- α-cristobalite SiO2(101) with 4.9 Q³ silanols/nm², S atom (in Cl3HSW; bonded to H and W) of the adsorbed product of the step O-WCl4* + H2S → O-WCl3(SH)* + HCl (earlier: WCl5 binds at O-H and loses Cl as HCl), 0.61 nm⁻² coverage: HSE06 ΔSCF on r2SCAN+rVV10 geometries (remark: not checked against measurements; the product may have lower forms) core-level S 2p3/2 binding-energy shift (relative to S bonded to 2 H in gaseous H2S) -0.99 eV
- pristine (001) facet of C54-type TiSi2, S atom (bonded to 2 Si and 2 Ti of the surface) of adsorbed atomic S, 0.64 nm⁻² coverage: r2SCAN ΔSCF on r2SCAN+rVV10 geometries (remark: not checked against measurements; the thin slab distorts; the surface is metastable, as it has a lower form) core-level S 2p3/2 binding-energy shift (relative to S bonded to 2 H in gaseous H2S, after adding the adsorbate-free surface's work function) -3.97 eV, initial-state part of the S 2p3/2 shift (relative to S bonded to 2 H in gaseous H2S, after adding the adsorbate-free surface's work function) 0.29 eV, final-state (screening) part of the S 2p3/2 shift (relative to S bonded to 2 H in gaseous H2S, after adding the adsorbate-free surface's work function) -4.26 eV
- bare monoclinic ZrO2(-111), S atom (in F3S; bonded to 3 F, and to O of the surface) of reacted SF4 (split into F3S (on O and Zr) and F (on Zr)), coverage 0.75 per nm²: r2SCAN ΔSCF on r2SCAN+rVV10 geometries (remark: not checked against measurements; other products may be lower; less sure, as electrons probably drifted into a level that the hole pulls down) core-level S 2p3/2 binding-energy shift (relative to S bonded to 4 F in gaseous SF4) -2.95 eV, final-state (screening) part of the S 2p3/2 shift (relative to S bonded to 4 F in gaseous SF4) -2.23 eV
- bare Cu(100), S atom (in F3S, which has no bond to the surface; bonded to 3 F) of reacted SF6 (split into F3S (with no bond to the surface) and 3 × F (on Cu)), coverage 0.99 per nm²: PBEsol ΔSCF on r2SCAN+rVV10 geometries (remark: not checked against measurements; other products may be lower; a charge-transfer final state, so the main line may lie higher) core-level S 2p3/2 binding-energy shift (relative to S bonded to 6 F in gaseous SF6, after adding the adsorbate-free surface's work function) -6.58 eV